First-principles data

| Compound | Space group | Method | Electron occupation of the 5d subshell per platinum atom | Occupied Pt 5d band centre relative to E$_F$ [eV] | Electron occupation of the 3d subshell per zinc atom | Occupied Zn 3d band centre relative to E$_F$ [eV] |
|---|---|---|---|---|---|---|
| PtZn2 | Cmcm | DFT-r2SCAN | 9.3 | -3.84 | 10 | -7.86 |